First-principles data

G0W0@ωB97X-D3(BJ)//ωB97X-D3(BJ) predicts that gaseous Sn(MeCp)2 (name: bis(methylcyclopentadienyl)tin) (remark: not checked against measurements) has a binding energy of occupied level 2, counted from the highest, with levels of like energy grouped of 8.8 eV, a binding energy of occupied level 3, counted from the highest, with levels of like energy grouped of 9.0 eV, a binding energy of occupied level 4, counted from the highest, with levels of like energy grouped of 12.2 eV, a binding energy of occupied level 5, counted from the highest, with levels of like energy grouped of 12.5 eV, a binding energy of occupied level 6, counted from the highest, with levels of like energy grouped of 12.9 eV and a binding energy of occupied level 7, counted from the highest, with levels of like energy grouped of 13.0 eV. G0W0@ωB97X-D3(BJ)//ωB97X-D3(BJ) predicts that gaseous AlMe2(NiPr2) (name: (diisopropylamido)dimethylaluminium) (remark: not checked against measurements) has a binding energy of occupied level 2, counted from the highest, with levels of like energy grouped of 10.0 eV, a binding energy of occupied level 3, counted from the highest, with levels of like energy grouped of 10.5 eV, a binding energy of occupied level 4, counted from the highest, with levels of like energy grouped of 11.6 eV, a binding energy of occupied level 5, counted from the highest, with levels of like energy grouped of 12.0 eV, a binding energy of occupied level 6, counted from the highest, with levels of like energy grouped of 12.0 eV and a binding energy of occupied level 7, counted from the highest, with levels of like energy grouped of 12.6 eV.